Computed values

Crystal, Space group, System, Theory, Result
Mg2SnGeP4, #82, -, r2SCANh, calculated minimum direct energy gap 2.35 eV; calculated band gap with SOC 2.34 eV; calculated density 3.23 g/cm³; decomposition energy ΔE_d (compound minus competing phases) 6 meV/atom
Ba3Sc4O9, #166, -, r²SCAN, ΔE_rxn for sulfiding with H2S -1.16 eV per H₂S
Cu8FeAl15O32, #12, -, r2SCAN+U, ΔH_f -2.54 eV/atom
Ra3Ir2O9, #167, -, r²SCAN, ΔH_f -1.85 eV/atom
Zr2TiN2(20-1) surface, #12, -, r²SCAN, surface energy per unit area 1.70 J m-2
monoclinic CuNb2O6, P21/c, (001) surface, r²SCAN, surface energy per unit area 0.88 J m-2
ThIrGa, #189, -, r²SCAN, net magnetization 0.00 Bohr magnetons per atom
Lu2CSe, #194, -, "the study of doping limits (r2SCAN, against HSE06's band edges)", n-type Fermi-level limit below E_C -1.82 eV; p-type doping limit above the VBM -0.11 eV